Si vacancy near the interface of SiO2 on 4H-SiC(11-20), in 4H-SiC, 6.8 Å from interface 2, site coordinated by 4 C | HSE06 hybrid DFT (remark: one site in one model; the defect moves or rebonds away from this site; this method missed its lab check) | isotropic C-13 hyperfine coupling of the atom with the most spin (charge state +1): 118.1 MHz